DFT results

1. NiSbO2 (C2221, orthorhombic), neutral vacant antimony site (Va_{Sb}), supercell size: 32 atoms: DFT-r2SCAN total spin magnetic moment of the cell 11 μB, maximum site-projected spin moment 1.522 μB
2. Pt3TaTeSe7 (Pm, monoclinic): DFT (LDA) density of states N(E) averaged over approximately EF ± 0.4 eV 0.375 states/eV per atom
3. Ga8PAs5Sb2 (Pmm2, orthorhombic), substitutional bismuth impurity at the arsenic site (Bi_{As}) (site 2 of 3), 1 out of 10: DFT-r2SCAN a-axis length 4.107 Å, b 8.219 Å, unit-cell parameter c 11.57 Å, ⟨d⟩ from the doped site to its 4 NNs 2.657 Å, atomic volume change ΔΩ/Ω0 2.074 %
4. Ca5Ir3O12 (calcium iridium oxide) (#189), Bi-on-Ir substitution, 1 in 6: DFT-HSE06 density of states N(E) averaged over approximately EF ± 0.4 eV 0.254 states/eV per atom
5. MgZnSiO4 (C2/m), In substituting for Si, 1 in 4: r²SCAN+D3(BJ) theoretical maximum bandgap in the neighbourhood of the Fermi energy 2.922 eV, theoretical energy gap between occupied and unoccupied states 0.000 eV
6. Hf3Si (I4/mmm, tetragonal), neutral vacant hafnium site (Va_{Hf}) (site 1 of 2), in the hafnium-rich limit, using a cell of 36 atoms: optPBE-vdW energy of formation 1.49 eV
7. rutile IrO2, (101) facet, d_slab = 10.3 Å: r²SCAN+D3(BJ) WF 5.34 eV
8. LaSc2Al3, film with its surfaces parallel to the (110) planes, approximately 12 Å thick, indexed in the ordered unit cell, with In on the outermost Al sites: DFT-HSE06 density of states N(E) averaged over approximately EF ± 0.2 eV 0.450 states/eV per atom
9. CaTaAs2 (R-3m, rhombohedral): r²SCAN-L density of states N(E) averaged over approximately EF ± 0.4 eV 0.455 states/eV per atom
10. LiGeBiTe3 (P3m1), (11-20) surface, 6.4 Å film: LAK (remark: doubtful: it includes the strain energy of another functional's geometry) E_surf 0.31 J/m^2
11. CrCoGe (P63/mmc), Si substituting for Ge, 1 in 12: DFT-HSE06 density of states N(E) averaged over approximately EF ± 0.4 eV 0.419 states/eV per atom, spin polarization ratio near the Fermi energy -8.09 %, total spin magnetic moment of the cell 48.15 μB, maximum site-projected spin moment 3.288 μB
12. CaLa2Zn (Immm), (010) surface, 10.8 Å film: DFT (LDA) (remark: doubtful: it includes the strain energy of another functional's geometry) E_surf 0.79 J/m^2
13. BaCaPt (P4/nmm, tetragonal): DFT-r2SCAN cell volume per atom 31.3 Å³/atom
14. MgBe2Te3 (Cc, monoclinic), (010) facet, d_slab = 12.6 Å: DFT-HSE06 theoretical direct gap Eg,dir 2.944 eV
15. BeZn2SeTe2 (P3m1, trigonal), (11-20) facet, d_slab = 6.1 Å: DFT-PBEsol VBM depth below vacuum 5.50 eV
16. In4GaNAs4 (I-4, tetragonal), neutral vacant indium site (Va_{In}), supercell size: 30 atoms: DFT-r2SCAN largest displacement of a host atom 0.351 Å
17. CrSbSe (P213, cubic), (001) facet, d_slab = 12.6 Å: DFT-r2SCAN maximum site-projected spin moment 3.306 μB
18. MgNbCo2, film with its surfaces parallel to the (110) planes, ≈11 Å thick, Mg → In substitution at the outermost Mg sites: DFT-HSE06 theoretical band gap Eg 0.00 eV
19. Mo3S3Br (R-3, rhombohedral), neutral vacant sulfur site (Va_{S}), supercell size: 28 atoms: DFT-HSE06 density of states N(E) averaged over approximately EF ± 0.4 eV 0.298 states/eV per atom
20. CaLaPd2As2 (P-3m1, trigonal), neutral vacant palladium site (Va_{Pd}), supercell size: 24 atoms: DFT-HSE06 density of states N(E) averaged over approximately EF ± 0.4 eV 0.261 states/eV per atom
21. Fe4Ni5, film with its surfaces parallel to the (100) planes, t_film ≈ 11 Å, surface ∥ parent {110}_cubic, outermost Fe → Ru: DFT-r2SCAN WF 4.38 eV
22. TiMnIrGe (F-43m, cubic), neutral vacant titanium site (Va_{Ti}), 32-atom supercell, referenced to the pure elements: PET-OMat-S (machine-learned potential) energy of formation 3.20 eV
23. CrCo3 (I4/mmm, tetragonal), (100) facet, d_slab = 3.5 Å: DFT-r2SCAN net magnetization 2.53 μ_B/atom
24. BaSiP2O8 (C2/m, monoclinic), substitutional sulfur impurity at the oxygen site (S_{O}) (4-fold site), 1 out of 24: DFT-r2SCAN ΔE_sub 3.47 eV
25. Ca2RuIr3Si4 (P-4m2, tetragonal), substitutional iron impurity at the ruthenium site (Fe_{Ru}), 1 out of 4: DFT-PBEsol density of states N(E) averaged over approximately EF ± 0.4 eV 0.481 states/eV per atom
26. WRhPt (I4mm, tetragonal): PET-OMat-S (machine-learned potential) B0 245 GPa
27. SrFe2NAs (Cmcm, orthorhombic), substitutional nickel impurity at the arsenic site (Ni_{As}), 1 out of 6: DFT-PBEsol (remark: doubtful) density of states N(E) averaged over approximately EF ± 0.4 eV 0.676 states/eV per atom, spin polarization ratio near the Fermi energy 1.40 %, total spin magnetic moment of the cell 2.067 μB, maximum site-projected spin moment 1.825 μB
28. Sc5Ru4Au (P4/mmm, tetragonal), (101) facet, d_slab = 9.4 Å: DFT (LDA) theoretical band gap Eg 0.00 eV
29. AuAg (P-3m1), (10-10) surface, 9.9 Å film: DFT-r2SCAN density of states N(E) averaged over approximately EF ± 0.2 eV 0.270 states/eV per atom
30. Fr2PtH2 (I4/mmm), (100) surface, 8.8 Å film: DFT-HSE06 conduction band minimum below the vacuum level 1.33 eV
31. CsNa2H2F (Immm, orthorhombic), (010) facet, d_slab = 11.5 Å: DFT-PBEsol conduction band minimum below the vacuum level 0.85 eV
32. RhCoCuAl3 (Amm2, orthorhombic), (010) facet, d_slab = 10.4 Å: DFT-r2SCAN density of states N(E) averaged over approximately EF ± 0.2 eV 0.496 states/eV per atom